Compound & Space group & System & Functional & Result \\
\hline
rhombohedral Co$_{6}$Ta$_{7}$ & R$\bar{3}$m & biaxial ε$_{∥}$ = +0.5%, (0001) plane & DFT (r2SCAN) & volume per atom 14.2 Å³ per atom \\
ZrTiZnGa & I-4m2 & - & PET-OMat-S (machine-learned potential) & lowest zone-center optical phonon frequency (negative if imaginary) 145.1 1/cm \\
orthorhombic Al$_{6}$CuNi$_{3}$Pt$_{2}$ & Amm2 & - & DFT-PBEsol & enthalpy of formation -0.68 eV atom⁻¹ \\
tetragonal Mg$_{3}$BN$_{3}$ & P4/mmm & uniaxially strained by +1.5% along [001], zero transverse strain & hybrid DFT (HSE06) & computed electronic band gap 1.46 eV \\
tetragonal V$_{7}$Ta & I4/mmm & +1.5% shear deformation between [001] and [100] & DFT-PBEsol & computed electronic band gap 0.00 eV \\
cubic Cu$_{2}$TlRbH$_{4}$ & F$\bar{4}$3m & fixed RbKCu$_{2}$H$_{4}$ cell & hybrid DFT (HSE06) & electron effective mass 0.40 m0 \\
hexagonal ZrS$_{2}$ & P6$_{3}$mc & biaxial ε$_{∥}$ = +0.5%, (0001) plane & MACE-MPA-0+D3(BJ) (machine-learned potential) & ΔE vs. the undeformed cell 0.593 meV per atom; half-trace of the in-plane stress tensor (compression negative) 0.836 GPa \\
triclinic InAl$_{3}$Y$_{2}$N$_{6}$ & P1 & - & PET-OMAD-S (machine-learned potential) & Hill shear modulus 53.54 GPa; modulus of elasticity (Hill average) 143.5 GPa; Poisson's ratio (Hill) 0.341; longitudinal sound speed in the polycrystalline material 6.832 km s⁻¹; polycrystalline transverse sound velocity 3.360 km s⁻¹; Debye temperature derived from elastic moduli 473.5 K \\
tetragonal Tl$_{2}$SeCl$_{4}$Br$_{2}$ & I4/mmm & biaxial ε$_{∥}$ = +1.5%, (001) plane & PET-OMat-S (machine-learned potential) & volume per atom 31.0 Å³ per atom \\
trigonal CdAgNaSeS & P3m1 & - & DFT (r2SCAN) & lattice parameter a 4.303 angstrom; unit-cell edge length c 14.27 angstrom; theoretical density 5.144 g/cm³; mean nearest-neighbour distance 2.685 angstrom; shortest Ag–neighbor distance in the first coordination shell 2.538 angstrom; distance from silver to the furthest atom in its first coordination sphere 3.117 angstrom \\
monoclinic Ni$_{2}$VSi & P2$_{1}$/m & - & SCAN+rVV10 & optical reflectance for 589 nm light 58.00 %; index of refraction at 589 nm 3.571; extinction coefficient at 589 nm 3.621; index of refraction at 193 nm 1.820; extinction coefficient at 193 nm 1.947 \\
orthorhombic Ag$_{4}$CaBaGe$_{2}$S$_{8}$ & P222 & - & hybrid DFT (HSE06) & computed electronic band gap 1.46 eV \\